{"formula": "Ba4Fe4O11", "sg": "P1", "case": "(012) surface", "xc": "r2SCAN meta-GGA", "remark": "may be polar", "surface energy γ [J/m²]": 0.91}
{"formula": "YCu4Si3", "sg": "P4/mmm", "case": "(102) surface", "xc": "r2SCAN meta-GGA", "surface energy γ [J/m²]": 1.30}
{"formula": "mercury(II) telluride(110)", "sg": "F-43m, #216", "xc": "r2SCAN meta-GGA", "surface energy γ [J/m²]": 0.15}
{"formula": "ordered Zr0.5Ti0.5S3(10-3)", "sg": "Pm, #6", "xc": "r²SCAN+rVV10", "surface energy γ [J/m²]": 0.35}
{"formula": "SrPt6B4", "sg": "P-3m1", "case": "(21-30) surface", "xc": "r2SCAN meta-GGA", "surface energy γ [J/m²]": 1.18}
{"formula": "Sc2OsRh", "sg": "Fm-3m", "case": "(311) surface", "xc": "DFT (PBEsol)", "surface energy γ [J/m²]": 2.38}
{"formula": "ZrCuSiAs-type AsLaOZn(103)", "xc": "r²SCAN+rVV10", "remark": "may be polar", "surface energy γ [J/m²]": 1.06}
{"formula": "Al4Pr3Si6(10-15)", "sg": "P-3m1, #164", "xc": "r2SCAN meta-GGA", "surface energy γ [J/m²]": 0.91}
{"formula": "CaCdPb", "sg": "P-62m", "case": "(21-31) surface", "xc": "r2SCAN meta-GGA", "surface energy γ [J/m²]": 0.68}
{"formula": "AlCNSi(100)", "sg": "Pmc2_1, #26", "xc": "r2SCAN meta-GGA", "surface energy γ [J/m²]": 2.64}
{"formula": "BeNi2(110)", "sg": "I4/mmm, #139", "xc": "r2SCAN meta-GGA", "surface energy γ [J/m²]": 2.64}
{"formula": "Ge3Te4(110)", "sg": "P2_12_12_1, #19", "xc": "r²SCAN+rVV10", "surface energy γ [J/m²]": 0.32}
{"formula": "Nb5W4", "sg": "I4/mmm", "case": "(001) surface", "xc": "r2SCAN meta-GGA", "surface energy γ [J/m²]": 2.66}
{"formula": "CaPtSi", "sg": "P21/c", "case": "(100) surface", "xc": "r2SCAN meta-GGA", "surface energy γ [J/m²]": 0.81}
{"formula": "Sb5Se(150)", "sg": "Imm2, #44", "xc": "r²SCAN+rVV10", "surface energy γ [J/m²]": 0.38}
{"formula": "GeRb2Te4Zn(110)", "sg": "I-42m, #121", "xc": "r2SCAN meta-GGA", "remark": "may be polar", "surface energy γ [J/m²]": 0.60}
{"formula": "Pd4SrTe2(221)", "sg": "P4_2/mnm, #136", "xc": "r2SCAN meta-GGA", "surface energy γ [J/m²]": 0.70}
{"formula": "BaO4Tm2(131)", "sg": "Cmcm, #63", "xc": "r2SCAN meta-GGA", "surface energy γ [J/m²]": 1.00}
{"formula": "Al3Dy2Fe14(01-12)", "sg": "R3m, #160", "xc": "r2SCAN meta-GGA", "surface energy γ [J/m²]": 2.04}
{"formula": "L21 GaNbNi2(211)", "case": "no spin", "xc": "r2SCAN meta-GGA", "surface energy γ [J/m²]": 2.12}
{"formula": "Bi16O25(112)", "sg": "I-42m, #121", "xc": "r2SCAN meta-GGA", "remark": "perhaps lowered by a distortion", "surface energy γ [J/m²]": 0.34}
{"formula": "forsterite (dimagnesium silicate)", "case": "(112) facet", "xc": "r2SCAN meta-GGA", "surface energy γ [J/m²]": 1.53}
{"formula": "CuGeAsTe", "sg": "Pca21", "case": "(001) surface", "xc": "r2SCAN meta-GGA", "surface energy γ [J/m²]": 0.45}
{"formula": "Hf2InB", "sg": "P63/mmc", "case": "(0001) surface", "xc": "r2SCAN meta-GGA", "surface energy γ [J/m²]": 1.60}